DFT results

Task: estimate the rev-vdW-DF2 result for NH3 adsorbed on Ru(0001) precovered with 5.9 O per nm² (1.02 nm² cell).
Answer: shortest bond from adsorbate N to surface Ru 2.19 Å and N-H bond length within the adsorbate 1.03 Å